* surface-bound CH$_3$NCCH$_2$ on aluminum-terminated RuAl(100): RPBE//rev-vdW-DF2 (remark: the same calculation in rev-vdW-DF2 missed its lab check) E$_{ads}$ (negative if bound) -1.61 eV, formation energy referenced to gas-phase CH$_4$, NH$_3$ and H$_2$ 3.76 eV